First-principles data

When penetration of atomic oxygen into the silicon-terminated (10-12) surface of TaSi2 (initial state: most stable subsurface site down to 2.15 Å, final state: most stable site 2.15–4.3 Å deep, moving atom: the most weakly adsorbed of 10 O per cell (9.8 nm⁻²), others remain adsorbed) is calculated with rev-vdW-DF2 + harmonic transition-state theory (remark: not checked against measurements; the saddle leads to a state with a displaced host atom), the decadic logarithm of the 200 °C rate coefficient in s⁻¹ is -27.8, the decadic logarithm of the 300 °C rate coefficient in s⁻¹ is -20.7 and the decadic logarithm of the 400 °C rate coefficient in s⁻¹ is -15.7.